LAK on r2SCAN geometries predicts that InSb (F-43m) with P on 3.12% of the Sb sites (4.5×10²⁰ cm⁻³) (periodic array of neutral dopants, at the undoped r2SCAN+rVV10 lattice, no spin-orbit coupling) (remark: not checked against measurements) has a CB velocity ratio (doped/undoped, corrected for zone folding, at the EF expected for 1 e⁻ per dopant) of 0.98, a spectral weight retained by the unfolded CB at the energy that one electron per dopant would fill it to of 98 %, a fraction of conduction-band weight on phosphorus at the level one electron per dopant would fill to of 2.5 % and a contribution of the replaced host atom to the conduction band before doping, at the Fermi level for one electron per dopant of 1.5 %. TASK on r2SCAN geometries predicts that BP (F-43m) with 3.12% of the P atoms replaced by S (1.3×10²¹ cm⁻³) (periodic array of neutral dopants, at the undoped r2SCAN lattice, no spin-orbit coupling) (remark: not checked against measurements) has a band velocity at the Fermi surface normalized to the undoped band's (corrected for the dopant array's band folding) of 0.96, a spectral weight of the band crossing EF after unfolding of 91 %, a site-projected band weight on S (Fermi surface) of 5.1 % and a projected weight of the undoped band on the atom to be replaced, at the Fermi surface of 1.9 %.